Task: estimate the HSE06 on r2SCAN geometries result for a Ga atom (bonded to 5 O at 1.88 to 1.99 Å) in amorphous In-Ga-Zn-O (In:Ga:Zn = 2:3:1) (defect-free, quenched sample 5) (remark: such values missed their lab check; a learned potential made the glass).
Answer: ⁷¹Ga quadrupolar coupling constant C_Q 20.0 MHz

Q: What does HSE06 on r2SCAN geometries give for a Ga atom (bonded to 4 O; 3.53 Å from the defect) at an O vacancy (charge 0; the missing O was bonded to 2 In and 2 Ga; nearest metals Ga at 1.7 Å, Ga at 1.8 Å, In at 2.0 Å, In at 2.4 Å and In at 3.5 Å) in amorphous In-Ga-Zn-O (In:Ga:Zn = 3:2:1) (remark: such values missed their lab check; a learned potential made the glass; includes a lasting rearrangement of the glass)?
A: The ⁷¹Ga quadrupolar coupling constant C_Q is 16.1 MHz.

Task: estimate the r2SCAN result for a Ga atom (bonded to 4 O at 1.85 to 1.88 Å) in Ga₂O₃ with an amorphous structure (defect-free, quenched sample 6) (remark: such values missed their lab check; a learned potential made the glass).
Answer: ⁷¹Ga quadrupolar coupling constant C_Q 8.1 MHz and electric field gradient asymmetry parameter 0.85

Q: What does HSE06 on r2SCAN geometries give for a Ga atom (bonded to 4 O; 2.92 Å from the defect) at interstitial H (charge -1; as H on metal; nearest metals Zn at 1.6 Å, Ga at 2.9 Å, In at 3.0 Å, Zn at 3.0 Å and In at 3.5 Å) in amorphous In-Ga-Zn-O (In:Ga:Zn = 2:1:2) (remark: such values missed their lab check; a learned potential made the glass; usually not the lowest form at this charge; the sign means little, as η is near 1)?
A: The ⁷¹Ga quadrupolar coupling constant C_Q is -21.3 MHz.

Task: estimate the r2SCAN result for a Ga atom (bonded to 5 O; 2.58 Å from the defect) at interstitial H (charge -1; as a hydroxyl; nearest metals Ga at 2.6 Å, Ga at 2.6 Å, Ga at 2.7 Å, Ga at 2.8 Å and Ga at 3.0 Å) in amorphous In-Ga-O with In:Ga = 1:5 (remark: such values missed their lab check; a learned potential made the glass; metals trap two of the electrons, and in HSE06 such forms are almost never as stable as charge +1; includes a lasting rearrangement of the glass).
Answer: ⁷¹Ga quadrupolar coupling constant C_Q 16.0 MHz and electric field gradient asymmetry parameter 0.28

Q: What does LAK on r2SCAN geometries give for a Ga atom (bonded to 4 O and 1 H; to 4 O without the defect; 1.71 Å from the defect) at interstitial H (charge -1; as H on metal; nearest metals Ga at 1.6 Å, Ga at 1.7 Å, Ga at 2.8 Å, Ga at 3.0 Å and Ga at 3.1 Å) in amorphous Ga-Zn oxide (Ga:Zn = 5:1) (remark: such values missed their lab check; a learned potential made the glass; usually not the lowest form at this charge)?
A: The ⁷¹Ga quadrupolar coupling constant C_Q is 17.8 MHz.

Q: What does LAK on r2SCAN geometries give for a Ga atom (bonded to 4 O; 3.45 Å from the defect) at an O vacancy holding one H (charge +1; as H on metal; the missing O was bonded to 1 In and 2 Ga; nearest metals Ga at 1.9 Å, In at 2.2 Å, Ga at 2.3 Å, Ga at 3.1 Å and Ga at 3.7 Å) in amorphous In-Ga oxide (In:Ga = 1:2) (remark: such values missed their lab check; a learned potential made the glass)?
A: The ⁷¹Ga quadrupolar coupling constant C_Q is -10.1 MHz.

Task: estimate the r2SCAN result for a Ga atom (bonded to 5 O at 1.84 to 2.12 Å) in amorphous Ga-Zn oxide (Ga:Zn = 1:2) (defect-free, quenched sample 4) (remark: such values missed their lab check; a learned potential made the glass).
Answer: ⁷¹Ga quadrupolar coupling constant C_Q -11.1 MHz and electric field gradient asymmetry parameter 0.64

Task: estimate the r2SCAN result for a Ga atom (bonded to 4 O; 3.00 Å from the defect) at an O vacancy holding two H (charge 0; as two H on metals; the missing O was bonded to 2 Ga and 1 Zn; nearest metals Ga at 1.7 Å, Zn at 1.8 Å, Ga at 2.1 Å, Ga at 3.0 Å and Ga at 3.3 Å) in amorphous Ga-Zn-O with Ga:Zn = 2:1 (remark: such values missed their lab check; a learned potential made the glass).
Answer: ⁷¹Ga quadrupolar coupling constant C_Q 13.3 MHz and electric field gradient asymmetry parameter 0.30

Q: What does r2SCAN give for a Ga atom (with a share of the trapped electrons; neighbours O at 1.86, 1.90 and 1.92 Å; nearest metal Ga at 2.55 Å; 1.46 Å from the defect) at an O vacancy (charge 0; the missing O was bonded to 2 Ga and 1 Zn; nearest metals Ga at 1.5 Å, Ga at 1.5 Å, Zn at 2.1 Å, Zn at 3.0 Å and Zn at 3.4 Å) in amorphous Ga-Zn-O with Ga:Zn = 1:5 (remark: such values missed their lab check; a learned potential made the glass; the sign means little, as η is near 1)?
A: The ⁷¹Ga quadrupolar coupling constant C_Q is 16.8 MHz and the electric field gradient asymmetry parameter is 1.

Q: What does LAK on r2SCAN geometries give for a Ga atom (bonded to 4 O; 3.64 Å from the defect) at an O vacancy (charge 0; the missing O was bonded to 2 In, 1 Ga and 1 Zn; nearest metals In at 1.8 Å, Zn at 1.9 Å, In at 2.3 Å, Zn at 3.2 Å and Ga at 3.2 Å) in amorphous In-Ga-Zn-O (In:Ga:Zn = 1:3:2) (remark: such values missed their lab check; a learned potential made the glass; includes a lasting rearrangement of the glass)?
A: The ⁷¹Ga quadrupolar coupling constant C_Q is -10.9 MHz.

Task: estimate the LAK on r2SCAN geometries result for a Ga atom (bonded to 4 O; 3.03 Å from the defect) at an O vacancy with one H 3.6 Å away (charge -1; as H on metal; the missing O was bonded to 3 In; the metals nearest to the vacant site are Ga at 1.7 Å, In at 1.7 Å, In at 2.3 Å, In at 3.1 Å and In at 3.1 Å) in amorphous In-Ga-Zn-O (In:Ga:Zn = 3:1:1) (remark: such values missed their lab check; a learned potential made the glass; it may ionize in a larger cell; metals trap two of the electrons, and in HSE06 such forms are almost never as stable as charge +1; the sign means little, as η is near 1).
Answer: ⁷¹Ga quadrupolar coupling constant C_Q -15.1 MHz